First-principles data

1. Ba2ZnP2 (Ibam): PBE density 4.63 g/cm³, energy above competing phases -50 meV/atom, cohesive energy 3.30 eV/atom
2. YNi2Si (Pnma): r²SCAN density 6.47 g/cm³, energy above competing phases 1 meV/atom, cohesive energy 5.24 eV/atom, states at Fermi level 0.46 per eV per atom
3. LiRhH (P4/mmm): r²SCAN density 6.66 g/cm³, energy above competing phases 137 meV/atom, states at Fermi level 0.44 per eV per atom
4. Ni4BeGe (P4/mmm): r²SCAN density 8.54 g/cm³, cohesive energy 4.68 eV/atom, states at Fermi level 0.42 per eV per atom
5. UO2(OH)2·H2O (Cc): r2SCAN+rVV10 density 4.71 g/cm³, cohesive energy 4.86 eV/atom [expt.: UO2(OH)2(H2O) (schoepite): density 4.8 g/cm³]
6. MgGeO3 ilmenite: r²SCAN density 4.96 g/cm³, energy above competing phases 9 meV/atom, cohesive energy 5.16 eV/atom [expt.: density 4.97 g/cm³ (ilmenite)]
7. CsAg3Tl2P2 (R-3m): r2SCAN+rVV10 density 7.49 g/cm³, energy above competing phases 117 meV/atom, cohesive energy 2.86 eV/atom
8. beta-GeBr4: r2SCAN+D4 density 3.74 g/cm³, energy above competing phases -165 meV/atom
9. full-Heusler Sr2AuBi: r2SCAN+rVV10 density 7.80 g/cm³, energy above competing phases 39 meV/atom, cohesive energy 3.53 eV/atom
10. MgMnAlH6 (F-43m): r²SCAN density 3.12 g/cm³, cohesive energy 2.66 eV/atom
11. CaCoSi2O6 pyroxene: r2SCAN+U+rVV10 density 3.79 g/cm³, energy above competing phases -19 meV/atom
12. Mn5P2Se2 (P-4m2): r²SCAN density 4.31 g/cm³, cohesive energy 3.79 eV/atom
13. CoV2S4 (C2/m): r²SCAN density 4.24 g/cm³, energy above competing phases 30 meV/atom, cohesive energy 4.72 eV/atom, states at Fermi level 0.06 per eV per atom
14. CaNi2Pt3 (P6/mmm): r²SCAN density 12.54 g/cm³, energy above competing phases 63 meV/atom, cohesive energy 5.24 eV/atom, states at Fermi level 0.58 per eV per atom
15. ordered Mg0.75Zn0.25O (P2/c): r²SCAN density 4.47 g/cm³, energy above competing phases 23 meV/atom, cohesive energy 4.86 eV/atom
16. AlO(OH) (Fdd2): r²SCAN density 3.58 g/cm³, energy above competing phases 37 meV/atom, cohesive energy 5.36 eV/atom [expt.: AlO(OH) (diaspore, Pnma): density 3.38 g/cm³ (298 K)]
17. RbBiF6 (P43): r²SCAN density 4.59 g/cm³, energy above competing phases 13 meV/atom, cohesive energy 3.42 eV/atom
18. U3IrPt2Sn3 (P-6): PBE density 13.88 g/cm³, energy above competing phases 23 meV/atom, cohesive energy 5.67 eV/atom, states at Fermi level 1.84 per eV per atom
19. Y2MgGa2 (P4/mbm): r²SCAN density 4.86 g/cm³, energy above competing phases 18 meV/atom, cohesive energy 3.76 eV/atom, states at Fermi level 0.58 per eV per atom
20. ZrSiTe (P4/nmm): optB86b-vdW density 6.34 g/cm³, states at Fermi level 0.13 per eV per atom [expt.: density 6.309 g/cm³ (tetragonal, X-ray density from lattice parameters)]
21. K3AsO3S (R3c): r²SCAN density 2.63 g/cm³, energy above competing phases -1 meV/atom, cohesive energy 3.80 eV/atom
22. La2Co2O5 (Ima2): HSE06 density 6.44 g/cm³
23. WTe2 (C2/m): r2SCAN+rVV10 density 9.21 g/cm³, cohesive energy 4.58 eV/atom, states at Fermi level 0.15 per eV per atom [expt.: WTe2 (orthorhombic, Pmn21): density 9.43 g/cm³ (298 K)]
24. BaSm2PdO5 (P4/mbm): PBE density 7.75 g/cm³, energy above competing phases -7 meV/atom
25. Na2CoO3 (Fddd): r2SCAN+U density 4.27 g/cm³, energy above competing phases 51 meV/atom
26. CsTl3F4 (Pm): r²SCAN density 7.14 g/cm³, cohesive energy 3.43 eV/atom
27. TiS2 (C2/m): PBE density 3.15 g/cm³, energy above competing phases 68 meV/atom, cohesive energy 5.04 eV/atom [expt.: TiS2 (P-3m1): density 3.28 g/cm³, cohesive energy 4.94 eV per atom (heats of formation)]
28. Hf3W2Si3 (P63/mcm): PBE density 12.25 g/cm³, energy above competing phases 63 meV/atom, cohesive energy 6.81 eV/atom, states at Fermi level 0.37 per eV per atom
29. BaNiSb (P-6m2): r2SCAN+rVV10 density 6.37 g/cm³, energy above competing phases 123 meV/atom, cohesive energy 4.01 eV/atom, states at Fermi level 0.85 per eV per atom
30. ordered RbI1.5Br1.5 (P21/m): r2SCAN+rVV10 density 4.36 g/cm³, energy above competing phases 2 meV/atom, cohesive energy 2.36 eV/atom
31. KLiMn2O4 (Cmcm): r2SCAN+U+rVV10 density 4.20 g/cm³, energy above competing phases 21 meV/atom
32. AgNiF3 (R-3): r2SCAN+U density 5.52 g/cm³, energy above competing phases 32 meV/atom